Computed values

Calculations on threefold-coordinated oxygen vacancy adjacent to Ti and Sr in HfO2 at Δμ(O) = −4.5 eV with VASP (HSE06 single points, Freysoldt) (remark: Fermi level 2 eV below the conduction edge) yield a formation energy of 2.33 eV.